DFT results

## low-cristobalite SiO2(101) (single-silanol coverage: 4.9 nm⁻²), band of the O-H stretch of weakly hydrogen-bonded OH bonded to Si (the higher in wavenumber of 2 such; 2 modes per cell) at the reacting site before the step O-H* + SiMe2(NMe2)2 → O-SiMe(NMe2)2* + CH4, 1.6 nm² per periodic cell
r²SCAN+rVV10 results
remark: such values missed their lab check in r2SCAN+rVV10; rough for a hydrogen-bonded group
ν_anh (Morse estimate): 3582 cm⁻¹

## amorphous InGaZnO4 surface carrying 6.9 × 10¹⁴ OH/cm², band of the O-H stretch of weakly hydrogen-bonded OH bonded to Ga (one mode per cell) at the reacting site before the step O-H* + Si(OEt)4 → O-Si(OEt)3* + EtOH, 1.2 nm² per periodic cell
r²SCAN+rVV10 results
remark: such values missed their lab check in r2SCAN+rVV10; one small patch, and a learned potential made the glass; rough for a hydrogen-bonded group
ν_anh (Morse estimate): 3491 cm⁻¹

## hydroxylated hexagonal La2O3(0001), with 10.0 OH per nm², band of the O-H stretch of weakly hydrogen-bonded OH bonded to three La (the lower in wavenumber of 2 such; one mode per cell) at the reacting site after the step O-H* + HfCl4 → O-HfCl3* + HCl, 1.2 nm² cell
r²SCAN+rVV10 results
remark: such values missed their lab check in r2SCAN+rVV10; one of several forms of this termination; the product may have lower forms; rough for a hydrogen-bonded group
ν_anh (Morse estimate): 3480 cm⁻¹

## hydroxylated α-Al2O3(0001), with 15.3 bridging OH per nm², band of the O-H stretch of hydrogen-bonded OH bonded to two Al (the higher in wavenumber of 2 such; one mode per cell) at the reacting site after the step O-SiMe3* + ZnEt2 → O-ZnEt* + SiMe3Et (earlier: SiMe3(NMe2) binds at O-H and loses NMe2 as HNMe2), 1.4 nm² cell
r²SCAN+rVV10 results
remark: such values missed their lab check in r2SCAN+rVV10; the product may have lower forms; rough for a hydrogen-bonded group
ν_anh (Morse estimate): 3548 cm⁻¹